formula & symmetry & method & result \\
\hline
tetragonal Mo5CrGa2 & P-4m2 & r²SCAN+SOC & μ_orb of Cr (spins ∥ c) 0.004 μB; m_orb(Cr) for M ∥ a -0.004 μB \\
tetragonal MgCo2NiC & P4/mmm & r²SCAN+SOC & μ_orb of Co (spins ∥ c) 0.051 μB \\
monoclinic VNi4Ir & C2/m & r²SCAN+SOC & orbital contribution to the V magnetic moment with spins oriented along [1 0 −0.06] -0.003 μB; orbital contribution to the Ir magnetic moment with spins oriented along [1 0 −0.06] 0.016 μB; orbital magnetic moment of iridium with spins along the b axis 0.041 μB \\
orthorhombic CsLuMnS3 & Cmcm & r²SCAN+SOC & μ_orb of Mn (spins ∥ c) 0.005 μB; orbital contribution to the Mn magnetic moment with spins oriented along [0.13 1 0] 0.010 μB \\
tetragonal Mn2Co2RhIrAl2 & P-4m2 & r²SCAN+SOC & orbital moment μL of Ir with magnetisation parallel to [110] -0.074 μB \\
Ni2Pd2Pt & Immm & r²SCAN+SOC & μ_orb of Ni (spins ∥ c) 0.050 μB; μ_orb of Pd (spins ∥ c) 0.034 μB; μ_orb of Pt (spins ∥ c) 0.118 μB; m_orb(Ni) for M ∥ a 0.054 μB; m_orb(Pd) for M ∥ a 0.018 μB; m_orb(Pt) for M ∥ a 0.145 μB \\
rhombohedral Zr2Mo3Cr & R-3m & r²SCAN+SOC & μ_orb of Zr (spins ∥ c) -0.012 μB; m_orb(Zr) for M ∥ a -0.010 μB \\
tetragonal Ti5CrGa2 & P-4m2 & r²SCAN+SOC & orbital magnetic moment of chromium with spins along the b axis -0.015 μB; m_orb(Cr) for M ∥ a -0.015 μB \\
orthorhombic Y2Co3 & Immm & r²SCAN+SOC & μ_orb of Y (spins ∥ c) -0.009 μB; m_orb(Y) for M ∥ a -0.003 μB \\
cubic ScFeZn4 & F-43m & r²SCAN+SOC & orbital moment μL of Sc with magnetisation parallel to [1 −1 1] -0.008 μB; orbital moment μL of Fe with magnetisation parallel to [1 −1 1] 0.070 μB; orbital moment μL of Fe with magnetisation parallel to [110] 0.064 μB \\
orthorhombic Mo2Fe3B2 & Cmmm & r²SCAN+SOC & m_orb(Mo) for M ∥ a 0.005 μB \\
monoclinic Fe3Pd6Cu2 & C2/m & r²SCAN+SOC & orbital contribution to the Cu magnetic moment with spins oriented along [0.19 0 1] 0.004 μB \\
Ca2VO3 & Immm & r²SCAN+SOC & orbital contribution to the V magnetic moment with spins oriented along [0.07 1 0] -0.024 μB \\
hexagonal TaFeGa & P-62m & r²SCAN+SOC & μ_orb of Ga (spins ∥ c) -0.002 μB; orbital moment μL of Ga with magnetisation parallel to [1 −1 0] -0.002 μB \\
tetragonal MgNiPt2 & I4/mmm & r²SCAN+SOC & μ_orb of Pt (spins ∥ c) 0.057 μB; m_orb(Ni) for M ∥ a 0.033 μB \\
CrPdAs & Pnma & r²SCAN+SOC & m_orb(Cr) for M ∥ a -0.011 μB; m_orb(As) for M ∥ a 0.004 μB; orbital magnetic moment of chromium with spins along the b axis -0.014 μB; orbital magnetic moment of arsenic with spins along the b axis 0.004 μB \\
AgMnS2 & C2/m & r²SCAN+SOC & orbital magnetic moment of manganese with spins along the b axis -0.002 μB; orbital contribution to the Mn magnetic moment with spins oriented along [1 0 0.88] 0.004 μB \\
triclinic C15H13Br2MnN3 & P-1 & r²SCAN+SOC & orbital contribution to the Mn magnetic moment with spins oriented along [1 0.33 0.22] 0.009 μB; orbital contribution to the Mn magnetic moment with spins oriented along [0.26 −0.14 1] 0.008 μB \\
Fe2Rh5ZnB2 & P4/mbm & r²SCAN+SOC & μ_orb of Fe (spins ∥ c) 0.059 μB; m_orb(Fe) for M ∥ a 0.073 μB \\
CaCr2P2 & I4/mmm & r²SCAN+SOC & μ_orb of Cr (spins ∥ c) -0.009 μB; m_orb(Cr) for M ∥ a -0.013 μB \\
Co2Ni9Ir & P4/mmm & r²SCAN+SOC & μ_orb of Ir (spins ∥ c) 0.151 μB; m_orb(Ir) for M ∥ a 0.175 μB \\
monoclinic MnRu2 & C2/m & r²SCAN+SOC & orbital contribution to the Mn magnetic moment with spins oriented along [0.11 1 0.28] 0.031 μB; orbital contribution to the Mn magnetic moment with spins oriented along [0.14 1 −0.85] 0.028 μB \\
tetragonal Ti6MoCo & I4/mmm & r²SCAN+SOC & m_orb(Co) for M ∥ a 0.046 μB \\
orthorhombic FeRh2Pt5 & Fmmm & r²SCAN+SOC & m_orb(Fe) for M ∥ a 0.056 μB; m_orb(Rh) for M ∥ a 0.039 μB; orbital magnetic moment of iron with spins along the b axis 0.058 μB; orbital magnetic moment of rhodium with spins along the b axis 0.069 μB \\
tetragonal Pt2NiIn & P4/mmm & r²SCAN+SOC & μ_orb of Pt (spins ∥ c) 0.031 μB; m_orb(Ni) for M ∥ a 0.004 μB \\
Ti2Fe3Pt4 & C2/m & r²SCAN+SOC & orbital contribution to the Ti magnetic moment with spins oriented along [0.79 0 1] -0.025 μB; orbital magnetic moment of titanium with spins along the b axis -0.022 μB \\
monoclinic VRh2Pt4 & C2/m & r²SCAN+SOC & orbital contribution to the V magnetic moment with spins oriented along [0.38 0 1] 0.012 μB; orbital contribution to the Rh magnetic moment with spins oriented along [0.38 0 1] 0.007 μB; orbital contribution to the V magnetic moment with spins oriented along [1 0 −0.57] 0.020 μB; orbital contribution to the Rh magnetic moment with spins oriented along [1 0 −0.57] 0.005 μB \\
MgZrMn2Ge2 & P4mm & r²SCAN+SOC & μ_orb of Mn (spins ∥ c) 0.013 μB; m_orb(Zr) for M ∥ a -0.011 μB; m_orb(Mn) for M ∥ a 0.014 μB \\
Nb2CrMn3 & R-3m & r²SCAN+SOC & μ_orb of Nb (spins ∥ c) 0.003 μB; μ_orb of Mn (spins ∥ c) 0.005 μB; m_orb(Nb) for M ∥ a 0.004 μB; m_orb(Cr) for M ∥ a -0.015 μB; m_orb(Mn) for M ∥ a 0.003 μB \\
orthorhombic ZrCrAl & Imma & r²SCAN+SOC & orbital magnetic moment of zirconium with spins along the b axis -0.023 μB; orbital magnetic moment of chromium with spins along the b axis -0.019 μB; μ_orb of Zr (spins ∥ c) -0.018 μB; μ_orb of Cr (spins ∥ c) -0.019 μB \\
hexagonal Cr4ZnC2As & P-6m2 & r²SCAN+SOC & μ_orb of As (spins ∥ c) 0.005 μB \\
tetragonal Zn4MnSe5 & I-4 & r²SCAN+SOC & μ_orb of Mn (spins ∥ c) 0.011 μB; m_orb(Mn) for M ∥ a 0.012 μB \\